compound  symmetry  system  theory  result
MgK2ZnH2F4  I4/mmm, tetragonal  -  GGA-PBEsol  mean electron mass 0.68 m_e
AuS2Br  C2221  -  PET-OMat-S+D3(BJ) (machine-learned potential)  energy of formation -0.20 eV/atom
SrBi2ZrO6  R-3, rhombohedral  lattice fixed to that of CaBi2ZrO6  GGA-PBEsol  lowest optical phonon at the zone centre (negative if imaginary) 96.04 cm⁻¹; mean electronic relative permittivity 5.488; long-wavelength refractive index (mean over directions) 2.343; birefringence (extraordinary less ordinary index) -0.025
Ag2CdGeS2Se2  Fmm2, orthorhombic  lattice fixed to that of Ag2CdSiS2Se2  PBEsol+D3(BJ)  computed smallest direct gap 0.194 eV